Simulation summary

[rev-vdW-DF2//r²SCAN+rVV10] amorphous SiO₂ with 4.1 OH/nm², reaction O-H* + Ru(C6H6)(chd) → O-Ru(C6H6)(chd·H)* (Ru(C6H6)(chd) = (benzene)(1,3-cyclohexadiene)ruthenium) at a full inhibitor layer of (dimethylamino)trimethylsilane (bound by SiMe3(NMe2) + H* → SiC3H9* + C2H7N; 2.8 per nm²), lateral cell area: 1.45 nm² (remark: not checked against measurements; a spectator ligand has slipped on or left its metal; one patch of a glass that a learned potential made; the slab has a lower form): apparent barrier (transition state vs. separated reactants) = 3.06 eV, activation energy from the adsorbed state = 3.61 eV, TS energy on the inhibited surface relative to that on the uninhibited surface, each at its best site = 3.29 eV, reaction energy to the adsorbed products, relative to the separated reactants = 2.61 eV
[HSE06-D3(BJ)//r²SCAN+rVV10] a-Si₃N₄ with 4.3 NH₂/nm² and 4.3 NH/nm², reaction Ru(tmm)(CO)3 → Ru(tmm)(CO)2* + CO (Ru(tmm)(CO)3 = tricarbonyl(trimethylenemethane)ruthenium) at a full inhibitor layer of trichloro(propyl)silane (bound by Si(nPr)Cl3 + H* → SiC3H7Cl2* + HCl; 2.6 per nm²), less one molecule per cell,, lateral cell area: 1.16 nm² (remark: not checked against measurements; an unconfirmed saddle; its edge-sharing tetrahedra may be unusually reactive; one patch of a glass that a learned potential made; the slab has a lower form): apparent barrier (transition state vs. separated reactants) = 1.47 eV, activation energy from the adsorbed state = 2.01 eV, TS energy on the inhibited surface relative to that on the uninhibited surface, each at its best site = 0.63 eV
[ωB97M-V//r²SCAN+rVV10] amorphous Al₂O₃ with 7.2 OH/nm², reaction [C4H12NSi]* + Ru(tmm)(CO)3 → [C4H12NSi]Ru(tmm)(CO)2* + CO (Ru(tmm)(CO)3 = tricarbonyl(trimethylenemethane)ruthenium) at a full inhibitor layer of bis(dimethylamino)dimethylsilane (bound by SiMe2(NMe2)2 + H* → SiC4H12N* + C2H7N; 1.8 per nm²), less one molecule per cell,, lateral cell area: 1.11 nm² (remark: not checked against measurements; an unconfirmed saddle; one patch of a glass that a learned potential made; the slab has a lower form): apparent barrier (transition state vs. separated reactants) = 1.18 eV, activation energy from the adsorbed state = 2.05 eV
[r²SCAN+rVV10] Ru(0001) (clean surface), reaction HfCp(NMe2)3 → C11H22HfN3* + H* (by C-H scission; HfCp(NMe2)3 = (cyclopentadienyl)tris(dimethylamido)hafnium) at a full inhibitor layer of diethyl sulfide (bound by Et2S → C2H5S* + C2H5*; 2.5 per nm²), less one molecule per cell,, lateral cell area: 1.57 nm² (remark: not checked against measurements): apparent barrier (transition state vs. separated reactants) = -1.15 eV, activation energy from the adsorbed state = 0.63 eV, TS energy on the inhibited surface relative to that on the uninhibited surface, each at its best site = 1.90 eV, reaction energy to the adsorbed products, relative to the separated reactants = -1.93 eV